SCAN run on lithium aluminum diselenide (R-3m, no. 166) finished: formation energy from the elements = -1.16 eV atom⁻¹